formula  functional  calculated lower sheet's gap [eV]  calculated upper sheet's gap [eV]
MoSe₂/ZrSSe van der Waals heterostructure  HSE06 with r2SCAN's spin-orbit shift  1.38  1.79
YOI on ZrS3  HSE06 with r2SCAN's spin-orbit shift  2.01  4.44